DFT results

With r2SCAN+rVV10 + spin-orbit coupling, we obtain for an adatom of I on free-standing monolayer 2H-WSe2 (remark: such values missed their lab check) a donor level (0/+) above Ev of -0.61 eV, a donor ionization energy (0/+) of 2.03 eV, an ε(+1/0) − E_vac of -5.70 eV, an acceptor ionization energy (-/0) of 0.68 eV, an acceptor level (-/0) below Ec of 0.73 eV and an ε(0/-1) − E_vac of -4.41 eV. Calculations on W at an interstitial site in baddeleyite-type HfO₂ with HSE06 (remark: a lower state may be missing; spin-orbit coupling matters here, and is left out; less sure for a partly filled d or f shell; an unsure finite-size correction; the host's gap may be too narrow; this method missed its lab check) yield a transition level (5+/6+) above Ev of 1.01 eV and a transition level (5+/6+) below Ec of 4.67 eV. With G₀W₀@r2SCAN + r2SCAN relaxation energies, we obtain for Si-site Er in 4H-SiC (on the 2a site with 4 C neighbours at a mean 1.88 Å) (remark: the host's gap may be too narrow; not converged with the cell's size; not checked against measurements; 4f levels left out) an acceptor ionization energy (-/0) of 0.88 eV. Calculations on O-site N in tetragonal ZrO₂ with DD-RSH-CAM (remark: an unsure finite-size correction; this method missed its lab check) yield a transition level (4+/5+) above Ev of 1.89 eV and a transition level (4+/5+) below Ec of 4.78 eV. Calculations on Tc at an interstitial site in Si-I (net spin 0 μB at charge +1 and 1 μB at charge 0) with DD-r2SCAN yield a donor level (0/+) above Ev of 0.56 eV and a donor ionization energy (0/+) of 0.59 eV. With HSE06, we obtain for W-site K in tungstenite (WS₂) (space group P6₃/mmc) (remark: not converged with the cell's size) an acceptor ionization energy (-/0) of 0.28 eV and an acceptor level (-/0) below Ec of 1.31 eV. With G₀W₀@r2SCAN + r2SCAN relaxation energies, we obtain for Al-site Co in α-Al₂O₃ (remark: less sure for a partly filled d or f shell; the host's gap may be too narrow; not converged with the cell's size; not checked against measurements) a donor level (0/+) above Ev of 2.18 eV. With HSE06, we obtain for C on Y's site in YAl3N4 (space group Cm) (an ordered alloy) (remark: the host's gap may be too narrow; this method missed its lab check) a transition level (-/+) above Ev of 2.96 eV and a transition level (-/+) below Ec of 0.78 eV. With r2SCAN with HSE06 band edges, we obtain for Fe at an interstitial site in bixbyite In₂O₃ (space group Ia3̄) (remark: a lower state may be missing; less sure for a partly filled d or f shell; a charge may not be stable; an unsure finite-size correction; the carriers may be the host's own; the host's gap may be too narrow) a transition level (3+/4+) above Ev of 0.29 eV and a transition level (3+/4+) below Ec of 2.31 eV. With r2SCAN, we obtain for Si-site Cr in beta-Si₃N₄ (net spin 1 μB at charge +1 and 2 μB at charge 0) (remark: this method missed its lab check) a donor level (0/+) above Ev of 0.36 eV and a donor ionization energy (0/+) of 4.63 eV. With HSE06, we obtain for NH2 on Se's site in free-standing monolayer 2H-MoSe2 (remark: such values missed their lab check) a donor level (0/+) above Ev of 0.95 eV, a donor ionization energy (0/+) of 1.02 eV and an ε(+1/0) − E_vac of -4.77 eV. With r2SCAN+rVV10 + spin-orbit coupling, we obtain for Cl_S in free-standing monolayer 2H-MoS₂ under 2% biaxial compressive strain (remark: such values missed their lab check) a donor level (0/+) above Ev of 1.14 eV, a donor ionization energy (0/+) of 0.78 eV, an ε(+1/0) − E_vac of -4.89 eV, an acceptor ionization energy (-/0) of 2.06 eV, an acceptor level (-/0) below Ec of -0.13 eV and an ε(0/-1) − E_vac of -3.97 eV. With DD-RSH-CAM, we obtain for Be on In's site in ZnInGaO4 (space group R3m) (remark: a charge may not be stable; the host's gap may be too wide; this method missed its lab check) a double donor level (+/2+) above Ev of 1.96 eV and a double donor level (+/2+) below Ec of 2.50 eV. With DD-RSH-CAM, we obtain for Cr at an interstitial site in monoclinic ordered Sc₀.₁₂₅Al₀.₈₇₅N (space group Cm) (an ordered alloy) (remark: a lower state may be missing; less sure for a partly filled d or f shell; this method missed its lab check) a triple donor level (2+/3+) above Ev of 3.13 eV, a triple donor level (2+/3+) below Ec of 2.88 eV, a double donor level (+/2+) above Ev of 4.14 eV and a double donor level (+/2+) below Ec of 1.87 eV.